{"formula": "dissociation step Mo(NH2)F6(ad) → MoF6(ad) + NH2(ad) on β-Mo2N(001) with mixed Mo/N termination", "xc": "r²SCAN+rVV10//rev-vdW-DF2", "remark": "this method puts whole depositions too far uphill; may include the slab's own magnetism", "reaction energy for separately adsorbed reactants and products [eV]": -0.64}